{"formula": "HfVF6", "sg": "Fm-3m", "xc": "DFT-HSE06", "calculated band gap [eV]": 3.9}
{"formula": "lanthanum dioxide carbonate (La2O2(CO3))", "sg": "Cmcm", "xc": "DFT-HSE06", "calculated band gap [eV]": 5.5}
{"formula": "Zn3Ni2Mn4O12", "sg": "C2/c", "xc": "DFT-HSE06", "calculated band gap [eV]": 1.6}
{"formula": "Ba3HfF10", "sg": "Cmcm", "xc": "DFT-HSE06", "calculated band gap [eV]": 8.9}
{"formula": "C6H4FeN3O4S", "sg": "P-1", "xc": "DFT-HSE06", "calculated band gap [eV]": 2.6}
{"formula": "LiGdPt4", "sg": "F-43m", "xc": "DFT-r2SCAN", "calculated band gap [eV]": 0.0}
{"formula": "RuSbO4", "sg": "P2/c", "xc": "DFT-r2SCAN", "calculated band gap [eV]": 0.4}
{"formula": "Tl6Se2S", "sg": "C2/m", "xc": "DFT-HSE06", "calculated band gap [eV]": 0.7}
{"formula": "Dy2O3", "sg": "P-3m1", "measured": "Dy2O3 (Ia-3): band gap = 4.9 eV", "xc": "GW (G0W0 from r²SCAN)", "remark": "4f levels left out", "calculated band gap [eV]": 6.4}
{"formula": "perovskite LaTmO3", "xc": "DFT-HSE06", "remark": "4f levels left out", "calculated band gap [eV]": 6.5}
{"formula": "Ag3HfBr2F6", "sg": "C2/m", "xc": "DFT-HSE06", "calculated band gap [eV]": 0.0}
{"formula": "BiSc5Te4", "sg": "Immm", "xc": "DFT-HSE06", "calculated band gap [eV]": 0.0}
{"formula": "Ag2Ru2O7", "sg": "Fd-3m", "xc": "DFT-HSE06", "calculated band gap [eV]": 0.0}
{"formula": "ZnNiPuO6", "sg": "C2/c", "xc": "r²SCAN+U", "calculated band gap [eV]": 0.9}
{"formula": "Zn3TeO6", "sg": "R-3", "xc": "DFT-HSE06", "calculated band gap [eV]": 3.3}
{"formula": "RbCu2ThCl8", "sg": "P-1", "xc": "r²SCAN+rVV10", "calculated band gap [eV]": 0.3}
{"formula": "K2NaVBr6", "sg": "Fm-3m", "xc": "DFT-HSE06", "calculated band gap [eV]": 2.6}
{"formula": "Ni(NH2SO3)2·4H2O", "sg": "P-1", "xc": "r²SCAN+U+rVV10", "calculated band gap [eV]": 4.6}
{"formula": "Na3Tl2InO6", "sg": "C2/m", "xc": "DFT-HSE06", "calculated band gap [eV]": 2.2}
{"formula": "La6RhIr2Pt", "sg": "R3", "xc": "DFT-r2SCAN", "calculated band gap [eV]": 0.0}
{"formula": "RbNiFeF6", "sg": "P312", "xc": "r²SCAN+U", "calculated band gap [eV]": 3.4}
{"formula": "AcCuZnP2", "sg": "P3m1", "xc": "DFT-r2SCAN", "calculated band gap [eV]": 0.3}
{"formula": "Cu2FeO4", "sg": "Pm", "xc": "r²SCAN+U", "calculated band gap [eV]": 0.6}
{"formula": "NiPdPtAl", "sg": "I-4m2", "xc": "DFT-r2SCAN", "calculated band gap [eV]": 0.0}
{"formula": "NiRh2", "sg": "Immm", "xc": "DFT-HSE06", "calculated band gap [eV]": 0.0}
{"formula": "Ag2PbPuCl8", "sg": "P-1", "xc": "DFT-HSE06", "calculated band gap [eV]": 0.9}
{"formula": "Na8Si7O18", "sg": "R-3m", "xc": "DFT-r2SCAN", "calculated band gap [eV]": 5.4}
{"formula": "Bi2Si3O9", "sg": "P63/m", "xc": "GW (G0W0 from r²SCAN)", "calculated band gap [eV]": 6.2}
{"formula": "SrAgBeF5", "sg": "Cmcm", "xc": "DFT-HSE06", "calculated band gap [eV]": 4.3}
{"formula": "NaTl3MnCl6", "sg": "R-3c", "xc": "DFT-HSE06", "calculated band gap [eV]": 4.5}
{"formula": "LaRh6Ge3As", "sg": "P-6m2", "xc": "DFT-r2SCAN", "calculated band gap [eV]": 0.0}
{"formula": "SrMg2Pd", "sg": "Cmcm", "xc": "DFT-r2SCAN", "calculated band gap [eV]": 0.0}